{"compound": "low-density amorphous InGaZnO₄ (5.53 g/cm³)", "system": "O atom (bonded to 1 Ga and 2 Zn; 2.69 Å from the defect) at interstitial H (charge -1; as H on metal; nearest metals Zn at 1.6 Å, Zn at 1.7 Å, Zn at 2.5 Å, Zn at 2.9 Å and Zn at 3.1 Å)", "method": "DFT-r2SCAN", "remark": "not checked against measurements; a learned potential made the glass; usually not the lowest form at this charge; includes a lasting rearrangement of the glass; without the cell's charged background, about 0.2 eV higher per unit of positive charge; with the core hole its sign may differ", "initial-state oxygen 1s core-electron binding energy minus its mean value in the film without defects [eV]": -0.14, "O 1s binding energy shift without final-state effects, relative to the same atom in the absence of the defect [eV]": 0.04}
{"compound": "freestanding (100)-oriented HfO₂ thin film 6 cation layers thick, cut from the ferroelectric orthorhombic Pca2_1 phase", "system": "polar c axis, 1 O adsorbed as peroxide per 25 Å² cell on each surface", "method": "r2SCAN+rVV10", "remark": "not checked against measurements", "cation layer 1–2 spacing (surface layer = 1, avg. of both sides) [Å]": 2.622, "cation layer 2–3 spacing (surface layer = 1, avg. of both sides) [Å]": 2.630, "cation layer 3–4 spacing (surface layer = 1, avg. of both sides) [Å]": 2.622}
{"compound": "molybdenum", "space_group": "Im3̄m, no. 229", "system": "Rh solute", "method": "RPBE on r2SCAN geometries", "remark": "the same calculation in r2SCAN missed its lab check on differences between solutes", "equilibrium activation energy for diffusion by the vacancy mechanism, relative to its most stable site [eV]": 3.46}
{"compound": "aluminum nitride", "system": "Bi atom occupying an Al lattice site", "method": "r2SCAN with HSE06 band edges", "most positive stable charge [e]": 2, "lowest stable defect charge state [e]": -2}
{"compound": "unsupported MgO(100) film (NaCl structure, Fm-3m, 8 cation layers)", "system": "(2×2) surface cell, 1 extra O in peroxide form per face per 35 Å²", "method": "r2SCAN+rVV10", "remark": "not checked against measurements; the k-mesh can miss a band edge", "bulk-referenced electron affinity (average of the two surfaces) [eV]": 0.72}
{"compound": "silicon-I", "system": "interstitial nickel complexed with substitutional zinc (Niᵢ–Zn_Si), μ_tot(q = 0) = 2 μB, μ_tot(q = -1) = 1 μB", "method": "DD-r2SCAN + one-dimensional multiphonon theory with HSE06 coupling", "remark": "the spin is unsure; from an extrapolated curve; other routes probably dominate; such values missed their lab check badly, and real capture can be far faster", "electron-capture cross section of the 0 charge state at room temperature, direct multiphonon process [cm²]": 5.3e-22}
{"compound": "alpha-alumina", "system": "bismuth incorporated on the aluminum sublattice, charge 0, atom: O with 4 Al at 1.87 to 2.05 Å, 3.1 Å from the defect", "method": "DFT-r2SCAN", "ground-state q_Bader(O) [e]": -1.67, "O Bader charge variation ΔQ with respect to the perfect lattice [e]": 0.00}
{"compound": "OH-terminated α-cristobalite SiO₂(101), 4.9 single SiOH/nm²", "system": "reaction O-HfBr3* + H2S → O-HfBr2(SH)* + HBr (co-reactant's ligand exchange; following O-H* + HfBr4 → O-HfBr3* + HBr; the grafted Hf is bonded to one O and one OH of the surface), 1.63 nm² surface cell", "method": "transition-state theory on RPBE//r2SCAN+rVV10", "remark": "r2SCAN+rVV10 missed its lab check on barriers; the products lie above the transition state", "log10 of the reaction rate per free site in s⁻¹ from the gas at 1 Torr and 100 °C": -10.6, "log10 of the reaction rate per free site in s⁻¹ from the gas at 1 Torr and 200 °C": -8.1, "log10 of the reaction rate per free site in s⁻¹ from the gas at 1 Torr and 300 °C": -6.4, "log10 of the reaction rate per free site in s⁻¹ from the gas at 1 Torr and 400 °C": -5.2}
{"compound": "the gas-phase dissociative electron attachment e⁻ + BMe2(CH2tBu) → BMe2 + CH2tBu⁻", "method": "B2GP-PLYP-D3(BJ)//ωB97X-D3(BJ)", "remark": "not checked against measurements", "E_th (thermochemical, 0 K) [eV]": 4.12}
{"compound": "single Pt adatom on a pseudomorphic Pt monolayer on W(110)", "method": "transition-state theory on r2SCAN+rVV10", "remark": "not checked against measurements; the added element's arrangement is assumed", "adatom hop rate per path along the easy diffusion direction at 25 °C [s⁻¹]": 150000, "adatom hop rate per path along the easy diffusion direction at 100 °C [s⁻¹]": 3.5e+06, "adatom hop rate per path along the easy diffusion direction at 250 °C [s⁻¹]": 1.3e+08, "adatom hop rate per path along the easy diffusion direction at 400 °C [s⁻¹]": 9.7e+08}
{"compound": "elementary step CH₃CH(CH₃)NCCH₂* + * → CH₃C(CH₃)NCCH₂* + H* on NiSi₂(111) with Si termination", "method": "rev-vdW-DF2", "remark": "this method missed its lab check", "forward activation barrier from the adsorbed reactant [eV]": 0.89, "transition-state energy referenced to the vapor-phase reactant [eV]": -1.35}
{"compound": "the reaction CCHCHC(CH)CHC* + O* → CCHCHC(C)CHC* + OH* on Ru(0001)", "method": "harmonic transition-state theory on r2SCAN+rVV10//rev-vdW-DF2", "remark": "the same calculation in rev-vdW-DF2 missed its lab check on barriers", "base-10 logarithm of the per-site forward rate constant in s⁻¹ at 200 °C and unit coverages": -3.2, "base-10 logarithm of the per-site forward rate constant in s⁻¹ at 300 °C and unit coverages": -0.3, "base-10 logarithm of the per-site forward rate constant in s⁻¹ at 400 °C and unit coverages": 1.8, "log10 of the backward rate constant in site⁻¹ s⁻¹ at 300 °C and unit coverages": 4.1}
{"compound": "one Mn atom on free-standing pristine monolayer InSe", "system": "where it lands, in a periodic sheet of 64 atoms", "method": "r2SCAN+rVV10", "remark": "the spin state depends on the k-mesh", "HOMO energy relative to the vacuum level on the atom's side [eV]": -4.13, "energy of the lowest unoccupied state referenced to the atom-side vacuum level [eV]": -3.90}
{"compound": "wurtzite GaN", "space_group": "P63mc", "system": "interstitial B, charge +3, no free-carrier scattering, 1e20 defects/cm³, averaged over directions", "method": "r2SCAN + T-matrix and Boltzmann transport", "remark": "this method missed its lab check on dopants that give free carriers; the defect's scattering is probably a little low", "relative reduction in κ_ph (300 K) [%]": 71, "300 K thermal resistivity rise due to defects [m K/kW]": 10}
{"compound": "Ni at the symmetric Σ11 (113)[11̄0] tilt GB in face-centered cubic Rh", "system": "replacing Rh, 2.78 solute atoms per nm²", "method": "DFT-r2SCAN", "remark": "the functionals differ on the solute's moment", "nickel solute magnetic moment [μ_B]": 0.80}
{"compound": "monoclinic zirconium dioxide", "system": "oxygen divacancy (VO–VO), charge -1, spin 1/2, on the O site with 4 Zr at a mean 2.21 Å and the O site with 4 Zr at a mean 2.21 Å, about Ci symmetry, nucleus: Zr with 7 O at 2.03 to 2.29 Å, 3.93 Å from the atom with the most spin, mean of 2 alike", "method": "r2SCAN on HSE06 geometries", "remark": "hardly checked against measurements for such a metal; much of the isotropic part may be the PAW potential's error; the isotropic part is numerically unsure by about 3 MHz; the orbital term is left out, and may be large; the isotropic part lacks core polarization; in a test radical the isotropic part was over 25% off the all-electron value", "isotropic component of the ⁹¹Zr hyperfine tensor [MHz]": -2.41}